Formula  Space group  System  Functional  Result  lab value
NiNb2O6  P42/mnm  -  r2SCAN+U  mass per unit volume 5.55 g/cc  -
Cd3SeO6  R3, No. 146  -  DFT-r2SCAN  mass per unit volume 7.10 g/cc; energy above the convex hull of competing phases 65 meV/atom; energy of cohesion 3.31 eV/atom  -
Hf3Ru2Pt7  P4/mmm, No. 123  -  DFT-r2SCAN  mass per unit volume 18.42 g/cc; energy of cohesion 6.93 eV/atom; D(E_F) 0.49 per eV per atom  -
Ti5SiBi2  I4/mcm, No. 140  -  DFT-r2SCAN  mass per unit volume 7.83 g/cc; energy above the convex hull of competing phases 22 meV/atom; energy of cohesion 4.52 eV/atom; D(E_F) 0.81 per eV per atom  -
YbPt5P  P4/mmm, No. 123  -  DFT-r2SCAN  mass per unit volume 17.34 g/cc; energy of cohesion 5.63 eV/atom; D(E_F) 0.76 per eV per atom  -
CaCeF6  Pmma  no spin  DFT-r2SCAN  mass per unit volume 4.86 g/cc; energy of cohesion 5.50 eV/atom  CaCeF6 (hexagonal): density 5 g/cm³ (experimental density)
As2Te11Cl4  C2  -  r2SCAN+D4  mass per unit volume 4.85 g/cc; energy above the convex hull of competing phases 38 meV/atom  -
LiGaO2  Pmc21, No. 26  -  DFT-r2SCAN  mass per unit volume 4.25 g/cc; energy of cohesion 4.73 eV/atom  LiGaO2 (phase not stated): density 4187 kg/m³ (single crystal, orthorhombic 2mm)
KCdCrF5  Pmmm  -  r2SCAN+U  mass per unit volume 3.34 g/cc; energy above the convex hull of competing phases 170 meV/atom  -
CuFeOF3  P-1, No. 2  -  r2SCAN+rVV10  mass per unit volume 4.83 g/cc; energy above the convex hull of competing phases 45 meV/atom; energy of cohesion 4.41 eV/atom  -
HfMo3Mn3  P-6m2, No. 187  -  r2SCAN+rVV10  mass per unit volume 9.98 g/cc; energy above the convex hull of competing phases 107 meV/atom; energy of cohesion 4.99 eV/atom; D(E_F) 0.98 per eV per atom  -
Li2BaPt2  P-3m1, No. 164  -  DFT-PBE  mass per unit volume 7.61 g/cc; energy above the convex hull of competing phases 251 meV/atom; energy of cohesion 3.63 eV/atom  -
Ca3Mn2N2F4  Immm, No. 71  -  DFT-r2SCAN  mass per unit volume 3.72 g/cc; energy above the convex hull of competing phases 35 meV/atom; energy of cohesion 4.99 eV/atom  -
Li  P63/mmc, No. 194  -  DFT-r2SCAN  mass per unit volume 0.52 g/cc; energy of cohesion 1.49 eV/atom; D(E_F) 0.405 per eV per atom  Li (Im-3m): density 0.534 g/cm³ (specific gravity); Li (bcc, Im-3m): cohesive energy 38 kcal/mol, or 1.65 eV per atom
BaV2(P2O7)2  P-1  -  r2SCAN+U  mass per unit volume 3.41 g/cc; energy above the convex hull of competing phases -25 meV/atom  -
Sc3Se2Br5  C2/m  -  rev-vdW-DF2  mass per unit volume 4.14 g/cc; energy above the convex hull of competing phases 66 meV/atom  -
GaTaF6  R3, No. 146  spin polarization neglected  DFT-r2SCAN  mass per unit volume 4.16 g/cc; energy of cohesion 5.05 eV/atom  -
ThNi8Si4B  I4/mcm, No. 140  -  DFT-r2SCAN  mass per unit volume 8.27 g/cc; energy of cohesion 5.45 eV/atom; D(E_F) 0.511 per eV per atom  -
K3VO4  P213, No. 198  -  DFT-r2SCAN  mass per unit volume 2.73 g/cc; energy above the convex hull of competing phases 17 meV/atom; energy of cohesion 4.68 eV/atom  -
Lu3O3ICl2  C2/m  -  r2SCAN+rVV10  mass per unit volume 7.07 g/cc; energy above the convex hull of competing phases 42 meV/atom; energy of cohesion 6.18 eV/atom  -
LiYCuZn  P4/nmm, No. 129  -  DFT-r2SCAN  mass per unit volume 5.20 g/cc; energy of cohesion 2.88 eV/atom; D(E_F) 0.601 per eV per atom  -
MoFeCo4Ga2  R-3m, No. 166  -  DFT-r2SCAN  mass per unit volume 9.10 g/cc; energy above the convex hull of competing phases 24 meV/atom; energy of cohesion 4.52 eV/atom; D(E_F) 0.33 per eV per atom  -
GdCl2  P63/mmc, No. 194  -  r2SCAN+rVV10  mass per unit volume 4.86 g/cc; energy of cohesion 4.73 eV/atom  -
Mg4CdSeS4  I-4, No. 82  -  DFT-r2SCAN  mass per unit volume 2.90 g/cc; energy above the convex hull of competing phases 53 meV/atom; energy of cohesion 3.67 eV/atom  -
Rb2MnVO4  I-4  -  DFT-r2SCAN  mass per unit volume 4.15 g/cc; energy above the convex hull of competing phases 73 meV/atom; energy of cohesion 4.77 eV/atom  -
K5I4Br  R-3m  -  r2SCAN+rVV10  mass per unit volume 3.15 g/cc; energy above the convex hull of competing phases 3 meV/atom; energy of cohesion 2.94 eV/atom  -
Ag2(HF2)F5  C2, No. 5  -  DFT-r2SCAN  mass per unit volume 4.30 g/cc; energy above the convex hull of competing phases 49 meV/atom; energy of cohesion 2.63 eV/atom  -
Pd2CdAs  Cmcm, No. 63  -  DFT-r2SCAN  mass per unit volume 9.60 g/cc; energy of cohesion 3.37 eV/atom; D(E_F) 0.45 per eV per atom  -
FeV2Se4  P2/m, No. 10  -  DFT-r2SCAN  mass per unit volume 5.73 g/cc; energy above the convex hull of competing phases 58 meV/atom; energy of cohesion 4.22 eV/atom; D(E_F) 0.50 per eV per atom  -
HfZrNi2  Amm2, No. 38  -  DFT-r2SCAN  mass per unit volume 9.89 g/cc; energy above the convex hull of competing phases 1 meV/atom; energy of cohesion 5.82 eV/atom; D(E_F) 0.50 per eV per atom  -
SrZnCl4  I41/a  -  DFT-PBE  mass per unit volume 3.11 g/cc; energy above the convex hull of competing phases 14 meV/atom; energy of cohesion 3.26 eV/atom  -
K4MgCr2F11  P4/mmm  -  r2SCAN+U  mass per unit volume 3.13 g/cc; energy above the convex hull of competing phases 34 meV/atom  -